[r2SCAN molecular dynamics] clean MgO(100) surface, one impact of a neutral 50 eV Ar atom, incident along the normal, aimed at a point 0.1 Å from the highest Mg atom, on a line that passes 0.10 Å from Mg at the top and 0.09 Å from O 2.1 Å below the top, slab at 0 K, depths below the host's highest atom, negative above it (remark: one trajectory, not a mean): potential energy gain after 242.7 fs = 13.22 eV, potential energy gain after 325.7 fs = 11.61 eV
[r2SCAN molecular dynamics] β-phase Si3N4(0001) with NH2 at 6.0 and NH at 6.0 per nm², following replacement of 4.0 NH2 per nm² with F, one impact of a neutral 25 eV Ar atom, incident along the normal, aimed at a point 0.1 Å from the highest Si atom, on a line that passes 0.54 Å from H 0.8 Å above the top and 0.95 Å from N at the top, slab at 0 K, depths below the host's highest atom, negative above it (remark: the total energy wasn't well conserved; one trajectory, not a mean): potential energy gain after 184.4 fs = 8.01 eV, potential energy gain after 265.3 fs = 5.77 eV
[r2SCAN molecular dynamics] F-substituted a-HfO2 that started with 6.7 OH per nm², with 5.0 F per nm² replacing OH, recoil ejection of HfF from the surface, kick along the outward normal to the group HfF as a whole, which has 3 Hf-O and 2 Hf-F bonds to the surface and whose Hf lies 1.91 Å below the highest atom, 1.19 nm² cell at 0 K, one trajectory after a recoil of 17.33 eV (remark: a learned potential made the glass): potential energy gain after 170.8 fs = 12.26 eV, potential energy gain after 218.8 fs = 12.48 eV
[r2SCAN molecular dynamics] clean TiN(100) surface, one impact of a neutral 25 eV Kr atom, incident along the normal, on a line that passes 1.08 Å from N at the top and 1.12 Å from Ti 0.2 Å below the top, slab at 0 K, depths below the host's highest atom, negative above it (remark: one trajectory, not a mean): potential energy gain after 261.1 fs = 6.37 eV
[r2SCAN molecular dynamics] Si(110) with one chemisorbed hydrogen atom on every atop site, one impact of a neutral 25 eV Ar atom, incident along the normal, aimed at a point 0.1 Å from the highest Si atom, on a line that passes 0.91 Å from H 1.2 Å above the top and 0.10 Å from Si at the top, slab at 0 K, depths below the host's highest atom, negative above it (remark: one trajectory, not a mean): potential energy gain after 58.4 fs = 11.26 eV, potential energy gain after 92 fs = 16.85 eV, potential energy gain after 153.1 fs = 17.55 eV, potential energy gain after 189.8 fs = 14.82 eV, potential energy gain after 227.1 fs = 15.19 eV, potential energy gain after 292.1 fs = 14.44 eV
[r2SCAN molecular dynamics] O/Ge(100) at a coverage of 0.8 nm⁻² (substrate initially bare with p(2×2) buckled dimers), recoil ejection of O from the surface, kick along the outward normal to the O atom, which has 2 O-Ge bonds to the surface and is outermost, 1.28 nm² cell at 0 K, one trajectory after a recoil of 7.036 eV: potential energy gain after 5.98 fs = 1.00 eV, potential energy gain after 12.84 fs = 3.06 eV, potential energy gain after 20.2 fs = 4.66 eV, potential energy gain after 32.3 fs = 5.21 eV, potential energy gain after 47.17 fs = 5.37 eV, potential energy gain after 64.37 fs = 5.37 eV
[r2SCAN molecular dynamics] initially bare amorphous InGaZnO4, then modified (O replaced by 2 F: 7.7 per nm²), recoil ejection of In from the surface, kick along the outward normal to the In atom, which has 2 In-O and 4 In-F bonds to the surface and lies 1.78 Å below the highest atom, 1.16 nm² cell at 0 K, one trajectory after a recoil of 8.822 eV (remark: may be off, as the trajectory didn't conserve energy well; a learned potential made the glass): potential energy gain after 14.87 fs = 1.18 eV, potential energy gain after 31.3 fs = 2.41 eV, potential energy gain after 49.3 fs = 4.20 eV, potential energy gain after 70.3 fs = 4.65 eV, potential energy gain after 106.3 fs = 5.96 eV, potential energy gain after 166.31 fs = 6.54 eV
[r2SCAN molecular dynamics] clean Mo(110) surface, one impact of a neutral 75 eV Ar atom, incident along the normal, aimed at a point 0.1 Å from the middle of the widest gap between the top atoms, on a line that passes 1.56 Å from Mo at the top and 1.72 Å from Mo at the top, slab at 0 K, depths below the host's highest atom, negative above it (remark: one trajectory, not a mean): potential energy gain after 305.7 fs = 32.98 eV, potential energy gain after 349.4 fs = 32.58 eV, potential energy gain after 685 fs = 21.56 eV